First-principles data

| Crystal | Symmetry | System | Method | Remark | Result |
|---|---|---|---|---|---|
| Na2PbGeSe4 | Cm | +0.75% biaxial strain in the (010) plane | SevenNet-l3i5 (machine-learned potential) | - | energy relative to the unstrained cell 0.165 meV/atom; mean in-plane stress, positive in tension 0.137 GPa |
| WSi₅C₆ | P3m1, #156 | - | PBEsol | - | volume 10.7 Å³/atom |
| beta1-Cu3Al | Fm-3m | +2% biaxial strain in the (111) plane, other dimensions held | HSE06 | - | lowest optical phonon at the zone centre (negative if imaginary) 134.7 cm⁻¹ |
| CaAl2S4 | P-42m | - | LDA (VWN) | - | mean electron mass 0.31 m_e |
| Zr₄RuRh | P4/mmm, #123 | - | PBEsol | - | density of states within about 0.4 eV of the Fermi level 0.844 states/eV per atom |
| Tl₃VO₄ | Imm2, #44 | +0.75% uniaxial strain along [100] | evGW@r2SCAN | doubtful: the step to a band edge, which was taken from another method's bands, may not hold here | calculated band gap 3.89 eV |
| W₃S₈O | Cmmm, #65 | - | r2SCAN | - | volume 26.3 Å³/atom |
| Ti₂CoAl | F4̄3m, #216 | - | PBEsol+SOC | - | calculated band gap 0.00 eV |